Computed values

We ran DFT (PBEsol) on TiNiGa [P-62m] and found that its N(E) within ~0.2 eV of EF is 0.636 states/eV per atom. When monoclinic InGaNAs [Pm, #6] is calculated with r2SCAN+rVV10, the N(E) within ~0.2 eV of EF is 0.143 states/eV per atom. When CaCu4P2 [R-3m] (-0.5% biaxial strain in the (0001) plane) is calculated with MS-B86bl, the N(E) within ~0.2 eV of EF is 0.208 states/eV per atom. When monoclinic Co2Fe3 [C2/m, #12] (+1.2% biaxial strain in the (001) plane) is calculated with N12, the N(E) within ~0.2 eV of EF is 0.888 states/eV per atom, the electron spin polarization in an energy window around EF is -64.26 %, the max. atomic spin moment ms is 2.510 μB, the ΔE vs. the undeformed cell is 3.202 meV atom⁻¹ and the average in-plane normal stress (+ tensile, − compressive) is 4.333 GPa. When rhombohedral Mo2Cr3Fe [R-3m, #166] (+3% uniaxial strain along [11-20]) is calculated with DFT (PBEsol), the N(E) within ~0.2 eV of EF is 1.512 states/eV per atom, the ΔE vs. the undeformed cell is 9.569 meV atom⁻¹ and the uniaxial normal stress (compression negative) is 8.029 GPa. We ran DFT (PBEsol) on rhombohedral Ga4AlN4P [R3m, #160] and found that its N(E) within ~0.2 eV of EF is 0.069 states/eV per atom. We ran BEEF-vdW on orthorhombic Ta3Rh5 [Cmmm, #65] and found that its N(E) within ~0.2 eV of EF is 0.862 states/eV per atom, its arithmetic mean of the Voigt and Reuss shear moduli is 88.04 GPa, its Hill Young's modulus EH is 234.5 GPa, its Poisson's ratio νH in the Hill approximation is 0.332, its polycrystalline longitudinal sound velocity is 4.989 km/s and its transverse elastic wave velocity in the polycrystal is 2.504 km/s. We ran DFT (PBEsol) on Sn2GeSi5 [P3m1] (-0.8% biaxial strain in the (0001) plane) (remark: doubtful: the average over energy may be far from the value at the Fermi level itself, and can even change the other way) and found that its N(E) within ~0.2 eV of EF is 0.109 states/eV per atom. We ran r2SCAN+D3(BJ) on orthorhombic PtNO2F6 [Cmmm, #65] (at 3 GPa) and found that its N(E) within ~0.2 eV of EF is 0.524 states/eV per atom, its electron spin polarization in an energy window around EF is -93.70 % and its max. atomic spin moment ms is 0.412 μB. When tetragonal Zr5Ru3 [P4/mmm, #123] is calculated with DFT (PBEsol), the N(E) within ~0.2 eV of EF is 0.701 states/eV per atom, the arithmetic mean of the Voigt and Reuss shear moduli is 70.99 GPa, the Hill Young's modulus EH is 185.7 GPa, the C11 is 296.5 GPa, the C12 is 102.8 GPa and the C13 is 105.0 GPa. We ran DFT (PBEsol) on trigonal TaVSiC3 [P3m1, #156] and found that its N(E) within ~0.2 eV of EF is 0.542 states/eV per atom, its arithmetic mean of the Voigt and Reuss shear moduli is 76.22 GPa, its Hill Young's modulus EH is 204.5 GPa, its C11 is 378.2 GPa, its C12 is 142.4 GPa and its C13 is 128.6 GPa. When rhombohedral TaSe2 [R-3m, #166] (-2.25% uniaxial strain along [11-20], other dimensions held) is calculated with rev-vdW-DF2, the N(E) within ~0.2 eV of EF is 0.540 states/eV per atom and the ⟨vF⟩ is 5.079 10⁵ m/s. When BaAuGa3 [I4mm] is calculated with DFT (PBEsol), the N(E) within ~0.2 eV of EF is 0.418 states/eV per atom, the arithmetic mean of the Voigt and Reuss shear moduli is 32.03 GPa, the Hill Young's modulus EH is 82.48 GPa, the C11 is 102.3 GPa, the C12 is 34.87 GPa and the C13 is 52.26 GPa. When cubic PtPb2 [Fm-3m, #225] is calculated with SOGGA, the N(E) within ~0.2 eV of EF is 0.484 states/eV per atom, the ⟨vF⟩ is 8.776 10⁵ m/s, the arithmetic mean of the Voigt and Reuss shear moduli is 17.05 GPa, the Hill Young's modulus EH is 48.04 GPa, the C11 is 128.2 GPa and the C12 is 67.74 GPa. When orthorhombic CoSe2 [Pnnm, #58] (on the lattice of CoTe2) is calculated with DFT-LDA, the N(E) within ~0.2 eV of EF is 0.875 states/eV per atom, the electron spin polarization in an energy window around EF is -2.32 % and the max. atomic spin moment ms is 0.457 μB. When Ge2InSbSe5 [R3m] (on the lattice of Ge2BiSbSe5) is calculated with optB86b-vdW, the N(E) within ~0.2 eV of EF is 0.149 states/eV per atom. We ran HISS on tetragonal MnFeZn4 [P4/mmm, #123] (+1.6% uniaxial strain along [100]) and found that its N(E) within ~0.2 eV of EF is 0.219 states/eV per atom, its electron spin polarization in an energy window around EF is -16.05 %, its max. atomic spin moment ms is 4.340 μB, its ΔE vs. the undeformed cell is 1.453 meV atom⁻¹ and its uniaxial normal stress (compression negative) is 1.277 GPa. We ran SCAN+rVV10 on rhombohedral Ge2S3 [R-3m, #166] and found that its N(E) within ~0.2 eV of EF is 0.305 states/eV per atom. We ran HSE03 on cubic Cd4LaY [F-43m, #216] and found that its N(E) within ~0.2 eV of EF is 0.671 states/eV per atom, its arithmetic mean of the Voigt and Reuss shear moduli is 28.54 GPa, its Hill Young's modulus EH is 73.09 GPa, its C11 is 87.94 GPa, its C12 is 39.19 GPa and its C44 is 31.71 GPa. When orthorhombic Pt5Tl [Cmmm, #65] is calculated with HISS, the N(E) within ~0.2 eV of EF is 0.531 states/eV per atom. We ran optB88-vdW on tetragonal MgZr2Rh [P4mm, #99] (+0.5% uniaxial strain along [110]) and found that its N(E) within ~0.2 eV of EF is 0.515 states/eV per atom, its ⟨vF⟩ is 3.965 10⁵ m/s, its ΔE vs. the undeformed cell is 0.173 meV atom⁻¹ and its uniaxial normal stress (compression negative) is 0.578 GPa. When Mg6CuGa2 [P-62m] is calculated with optB88-vdW, the N(E) within ~0.2 eV of EF is 0.392 states/eV per atom. We ran WC on TiW2 [Fd-3m] and found that its N(E) within ~0.2 eV of EF is 0.481 states/eV per atom. When orthorhombic Co3Al2Ge2 [Immm, #71] (-1% biaxial strain in the (100) plane) is calculated with LAK, the N(E) within ~0.2 eV of EF is 0.401 states/eV per atom.